According to transition-state theory on optB88-vdW//r²SCAN+rVV10, the reaction [C2H6N]* + AlMe3 → Me* + [C2H6N]AlMe2 (AlMe3 = trimethylaluminium) at a full inhibitor layer of bis(dimethylamino)dimethylsilane (bound by SiMe2(NMe2)2 → SiC4H12N* + C2H6N*; 1.3 per nm²) on clean (110) facet of W (1.48 nm² cell, gas at 10 Pa) (remark: not checked against measurements; from a constrained structure, not a true saddle; with estimated vibrations) has a lg(r_net / s⁻¹) per site, competing pathways excluded, T = 150 °C of 3.1, a lg(r_net / s⁻¹) per site, competing pathways excluded, T = 250 °C of 2.8 and a lg(r_net / s⁻¹) per site, competing pathways excluded, T = 350 °C of 2.1.